Calculations on S on P's site next to interstitial H in zinc-blende GaP in F-43m (charge 0) with r²SCAN yield a q_Bader(P) for one atom 6.0 Å from the defect center of -0.80 e.